Simulation summary

When cubic Ir4YCa in F-43m, cubic is calculated with r²SCAN, the E_form is -0.72 eV atom⁻¹.